DFT results

At the r²SCAN level, the (N_P–Vac_P) defect complex in zinc-blende InP in F4̄3m (defect charge of +1) (remark: such values missed their lab check, which had only other elements; one k-point can split like atoms by about 0.3 eV) shows a P 2p binding energy shift relative to defect-free bulk in the initial-state approximation (single atom 3.5 Å from the defect centre) of 0.45 eV, an In 3d binding energy shift relative to defect-free bulk in the initial-state approximation (single atom 4.1 Å from the defect centre) of 0.63 eV, an In 3d binding energy shift relative to defect-free bulk in the initial-state approximation (single atom 4.2 Å from the defect centre) of 0.47 eV, a P 2p binding energy shift relative to defect-free bulk in the initial-state approximation (single atom 5.3 Å from the defect centre) of 0.28 eV, an initial-state chemical shift of the P 2p binding energy with respect to the defect-free host, averaged over 4 atoms located 5.4 Å from the center of the defect of 0.19 eV and a P 2p binding energy shift relative to defect-free bulk in the initial-state approximation (single atom 5.5 Å from the defect centre) of 0.15 eV.